One impact of a neutral 25 eV Ne atom on rearranged form of amorphous Si3N4 with F and NH (incident along the normal, on a line that passes 1.77 Å from H 0.7 Å above the top and 1.30 Å from N at the top, slab at 0 K, depths below the host's highest atom, negative above it) was studied in r2SCAN molecular dynamics (remark: one trajectory, not a mean; a learned potential made the glass), where its instantaneous slab kinetic energy (t = 146.7 fs) equals 8.99 eV and its instantaneous slab kinetic energy (t = 186.9 fs) equals 7.96 eV.
Within r2SCAN molecular dynamics, one impact of a neutral 5 eV Cl atom on amorphous SiO2 with 1.4 free OH groups per nm² (incident along the normal, aimed at a point 0.1 Å from the highest Si atom, on a line that passes 1.28 Å from O at the top and 1.96 Å from H 0.1 Å above the top, slab at 0 K, depths below the host's highest atom, negative above it) (remark: the total energy wasn't well conserved; one trajectory, not a mean; a learned potential made the glass) is found to have an instantaneous slab kinetic energy (t = 442.1 fs) of 1.64 eV.
One impact of a neutral 25 eV Br atom on clean (100) surface of silicon with buckled dimers in a p(2×2) arrangement (incident along the normal, on a line that passes 1.79 Å from Si at the top and 0.84 Å from Si 1.4 Å below the top, slab at 0 K, depths below the host's highest atom, negative above it) was studied in r2SCAN molecular dynamics (remark: one trajectory, not a mean), where its instantaneous slab kinetic energy (t = 1.1 fs) equals 0.00 eV, its instantaneous slab kinetic energy (t = 9.1 fs) equals 0.01 eV, its instantaneous slab kinetic energy (t = 17 fs) equals 0.03 eV, its instantaneous slab kinetic energy (t = 24.8 fs) equals 0.08 eV, its instantaneous slab kinetic energy (t = 32.6 fs) equals 0.23 eV and its instantaneous slab kinetic energy (t = 38.5 fs) equals 1.64 eV.
Within r2SCAN molecular dynamics, one impact of a neutral 25 eV Ar atom on hydroxylated monoclinic HfO2(-111), with 2.3 terminal OH and 2.3 bridging OH per nm², after adding 6.1 HF per nm² (incident along the normal, aimed at a point 0.1 Å from the highest Hf atom, on a line that passes 1.56 Å from H 0.9 Å above the top and 1.62 Å from H 0.8 Å above the top, slab at 0 K, depths below the host's highest atom, negative above it) (remark: the total energy wasn't well conserved; one trajectory, not a mean) is found to have an instantaneous slab kinetic energy (t = 1.2 fs) of 0.00 eV, an instantaneous slab kinetic energy (t = 7.1 fs) of 0.00 eV, an instantaneous slab kinetic energy (t = 13 fs) of 0.03 eV, an instantaneous slab kinetic energy (t = 19 fs) of 0.77 eV, an instantaneous slab kinetic energy (t = 22.9 fs) of 3.96 eV and an instantaneous slab kinetic energy (t = 28.7 fs) of 6.87 eV.
Within r2SCAN molecular dynamics, one impact of a neutral 50 eV Ar atom on pristine TiN(100) (incident along the normal, on a line that passes 0.63 Å from N at the top and 1.49 Å from Ti 0.2 Å below the top, slab at 0 K, depths below the host's highest atom, negative above it) (remark: one trajectory, not a mean) is found to have an instantaneous slab kinetic energy (t = 24.6 fs) of 9.85 eV, an instantaneous slab kinetic energy (t = 31.9 fs) of 19.88 eV, an instantaneous slab kinetic energy (t = 93 fs) of 11.42 eV, an instantaneous slab kinetic energy (t = 149.4 fs) of 12.91 eV, an instantaneous slab kinetic energy (t = 174.8 fs) of 13.80 eV and an instantaneous slab kinetic energy (t = 204.8 fs) of 15.44 eV.
One impact of a neutral 5 eV H atom on bare MgO(100) (incident along the normal, aimed at a point 0.1 Å from the highest Mg atom, on a line that passes 0.10 Å from Mg at the top and 0.09 Å from O 2.1 Å below the top, slab at 0 K, depths below the host's highest atom, negative above it) was studied in r2SCAN molecular dynamics (remark: one trajectory, not a mean), where its instantaneous slab kinetic energy (t = 0.3 fs) equals 0.00 eV, its instantaneous slab kinetic energy (t = 2.3 fs) equals 0.00 eV, its instantaneous slab kinetic energy (t = 4.3 fs) equals 0.00 eV, its instantaneous slab kinetic energy (t = 6.4 fs) equals 0.00 eV, its instantaneous slab kinetic energy (t = 8.7 fs) equals 0.19 eV and its instantaneous slab kinetic energy (t = 10.3 fs) equals 0.53 eV.
Within r2SCAN molecular dynamics, one impact of a neutral 50 eV Ar atom on Mo(110), with half a layer of O in threefold hollows (2×1) (incident along the normal, on a line that passes 0.97 Å from Mo 0.1 Å below the top and 1.70 Å from Mo at the top, slab at 0 K, depths below the host's highest atom, negative above it) (remark: one trajectory, not a mean) is found to have an instantaneous slab kinetic energy (t = 151.9 fs) of 11.09 eV and an instantaneous slab kinetic energy (t = 688.1 fs) of 6.73 eV.
Within r2SCAN molecular dynamics, one impact of a neutral 25 eV Ar atom on GaN(0001) carrying 3 Cl per 4 outermost Ga (incident along the normal, aimed at a point 0.1 Å from the highest Ga atom, on a line that passes 1.78 Å from Cl 1.8 Å above the top and 1.85 Å from Cl 1.8 Å above the top, slab at 0 K, depths below the host's highest atom, negative above it) (remark: the total energy wasn't well conserved; one trajectory, not a mean) is found to have an instantaneous slab kinetic energy (t = 380.3 fs) of 5.86 eV and an instantaneous slab kinetic energy (t = 506.6 fs) of 6.19 eV.